## tetragonal PtPdSi2 [P4mm, no. 99], ε_[100] = +0.5%, uniaxial
PET-OMat-S (machine-learned potential) results
volume: 15 Å³/atom

## tetragonal GaInAsSb [P4/mmm, no. 123], at p = 1.5 GPa
HSE results
volume: 23 Å³/atom

## tetragonal Pb4MgSSe4 [I4/m, no. 87], at p = 3 GPa
r²SCAN results
mean electron effective mass: 0.22 m_e

## orthorhombic Ga2CoHf [Cmcm, no. 63]
vdW-DF results
theoretical band gap: 0.0 eV

## rhombohedral VMgBr6 [R-3, no. 148], (0001) plane strained biaxially by +3%, remaining dimensions unchanged
GGA-PBEsol results
net magnetic moment: 0.1 μB/atom

## rhombohedral Ga3N2P [R32, no. 155]
optB88-vdW results
theoretical smallest direct gap: 1.755 eV

## hexagonal PdCo4Fe [P6/mmm, no. 191]
HSE results
theoretical band gap: 0.0 eV

## orthorhombic Cu3Ag5 [Amm2, no. 38]
PET-OMat-S (machine-learned potential) results
volume: 16 Å³/atom

## trigonal InTe2 [P-3m1, no. 164], (10-10)-plane biaxial strain: +1%
LDA results
density of states within about 0.2 eV of the Fermi level: 0.539 states/eV per atom
mean Fermi velocity: 8.113 10⁵ m/s
energy relative to the unstrained cell: 1.307 meV/atom
mean in-plane stress, positive in tension: 0.724 GPa

## La3Cu3Sb4 [I-43d], at 6 GPa
HSEsol results
theoretical band gap: 0.4 eV

## trigonal GaAl6ScP8 [P3m1, no. 156]
mTASK results
hole mass (harmonic mean over directions): 0.458 m_e

## B1 gallium(III) arsenide, fixed GaP cell
GGA-PBEsol results
bulk modulus: 141 GPa
experiment: unstrained GaAs (F-43m): bulk modulus 75.5 GPa

## tetragonal Al4FeTi3 [P4/mmm, no. 123]
RPA@PBEsol results
remark: doubtful: it includes the strain energy of another functional's geometry
formation energy: -0.3 eV/atom

## Cs2NaCoC6N6 [Fm-3m], +2.4% biaxial strain in the (001) plane
HSE results
remark: doubtful
mean electron effective mass: 5.31 m_e

## Zr2Cu3AgSi4 [C222]
GGA-PBEsol results
theoretical band gap: 0.0 eV

## hexagonal NiMn4C2As [P-6m2, no. 187]
r²SCAN results
net magnetic moment: 1.4 μB/atom

## tetragonal CoCdO2 [P4/nmm, no. 129]
r²SCAN results
remark: not the ground state
net magnetic moment: 0.8 μB/atom

## trigonal Si3GeSn2 [P3m1, no. 156], (0001)-plane biaxial strain: -1%
LAK results
density of states within about 0.4 eV of the Fermi level: 0.136 states/eV per atom

## CrAs2Se6 [R3], on the lattice of CrP2Se6
TM results
density of states within about 0.2 eV of the Fermi level: 0.640 states/eV per atom
spin polarisation near the Fermi level: 49.36 %
largest spin moment on one atom: 2.733 μB

## Zr6CN5 [C2/m], +1% uniaxial strain along [010]
vdW-DF2 results
volume: 13 Å³/atom

## trigonal Mn2PbCl6 [P-31m, no. 162], ε_[0001] = +2%, uniaxial
GGA-PBEsol results
largest spin moment on one atom: 4.399 μB
magnetocrystalline anisotropy (positive for an easy axis): -0.044 meV/atom
magnetocrystalline anisotropy per volume (positive for an easy axis): -0.283 MJ/m³
orbital moment of the most magnetic element: 0.005 μB
energy relative to the unstrained cell: 0.705 meV/atom
uniaxial stress, positive in tension: 0.522 GPa

## trigonal Zr5SSe4Te5 [P3m1, no. 156]
rev-vdW-DF2 results
density of states within about 0.4 eV of the Fermi level: 0.316 states/eV per atom

## orthorhombic PbSnFe [Ima2, no. 46], AFM, alternating (001) planes
HSE results
density of states within about 0.4 eV of the Fermi level: 0.346 states/eV per atom
largest spin moment on one atom: 3.090 μB
energy relative to the ferromagnetic start: 5.35 meV per Fe atom

## tetragonal AuMo2 [I4/mmm, no. 139]
PET-OMat-S (machine-learned potential) results
volume: 16 Å³/atom